{"formula": "Zn3HgTe4", "sg": "Pmn2_1", "case": "V_Zn defect, 2a (0, 0.83, 0.5)", "xc": "r2SCAN+rVV10 with HSE06 band edges", "zero-phonon transition energy for electron capture by the q = 0 defect [eV]": 1.14, "lattice relaxation energy for electron capture by the 0 charge state [eV]": 1.12, "⟨ħω⟩ (e⁻ capture, initial q = 0) [meV]": 11, "lower bound on the HR factor for electron capture at charge 0": 100.8, "classical energy barrier to non-radiative electron capture by the defect in charge state 0 [eV]": 0.00}
{"formula": "InAu4Hf(001) slab", "sg": "C2/m", "case": "terminated by half a layer of In, with Au beneath", "xc": "r2SCAN", "surface relaxation Δz of the outer In atoms (relative to the slab center, outward positive) [angstrom]": -0.04}
{"formula": "TiSnS3", "sg": "Pnma", "case": "(001) surface, ending in S over Sn, from the bulk band edges", "xc": "r2SCAN+rVV10", "valence band maximum below the vacuum level [eV]": 5.31}
{"formula": "Ta5Sr5O17(110) slab", "sg": "Pnnm", "case": "O-terminated, with O, SrO, O, Sr, O, TaO, TaO2, Sr (out of SrO) and Sr beneath", "xc": "r2SCAN", "WF [eV]": 3.18}
{"formula": "ThRu4P12", "sg": "Im-3", "case": "(211) surface, ending in Ru (out of ThRu2) over P, from the bulk band edges", "xc": "HSE06", "valence band maximum below the vacuum level [eV]": 4.09}
{"formula": "ZnCd2Te2Se(310) slab", "sg": "Cmc2_1", "case": "CdTe-terminated, with CdZnTeSe beneath", "xc": "r2SCAN+rVV10", "surface energy γ [J/m2]": 0.38}
{"formula": "alpha-V2O5", "case": "Mo_V defect", "xc": "r2SCAN+rVV10 with HSE06 band edges", "remark": "further charges may be stable", "zero-phonon line energy E_ZPL for capture of a hole by the defect with charge 0 [eV]": 2.67, "relaxation energy for hole capture in charge state 0 [eV]": 0.48, "mean phonon energy ħω for hole capture at q = 0 [meV]": 89, "lower-bound estimate of the Huang–Rhys parameter S for hole trapping in charge state 0": 5.5, "classical activation energy for non-radiative capture of a hole by the defect with charge 0 [eV]": 2.48, "luminescence peak if a centre of charge 0 captures a hole radiatively [eV]": 2.19}
{"formula": "Ge4TeSe3", "sg": "Pmn21", "case": "(100) surface, ending in Ge2TeSe over Ge2Se2, from the bulk band edges", "xc": "HSE06", "electron affinity (EA) [eV]": 3.78}
{"formula": "TaP(103) slab", "sg": "I4_1md", "case": "Ta-terminated, with TaP beneath", "xc": "r2SCAN", "WF [eV]": 4.14}
{"formula": "ZnCa2N2(001) slab", "sg": "I4/mmm", "case": "Ca-terminated, with N beneath", "xc": "r2SCAN", "offset of the empty surface band minimum below the bulk CBM [eV]": 0.37, "average surface stress (fxx + fyy)/2 (positive in tension) [N/m]": 2.7}
{"formula": "Mo2WSe2S4", "sg": "P3m1", "case": "V_S defect, Wyckoff position 1b at (1/3, 2/3, 0.42)", "xc": "r2SCAN+rVV10 with HSE06 band edges", "zero-phonon line energy E_ZPL for capture of a hole by the defect with charge -1 [eV]": 0.90, "relaxation energy for hole capture in charge state -1 [eV]": 0.09, "mean phonon energy ħω for hole capture at q = -1 [meV]": 28, "lower-bound estimate of the Huang–Rhys parameter S for hole trapping in charge state -1": 3.1, "classical activation energy for non-radiative capture of a hole by the defect with charge -1 [eV]": 1.97, "luminescence peak if a centre of charge -1 captures a hole radiatively [eV]": 0.82}
{"formula": "CuxAg1−xAlTe2 (x = 0.875)", "sg": "I-42d", "case": "random-alloy phase", "xc": "HSE06", "computed energy band gap [eV]": 2.21}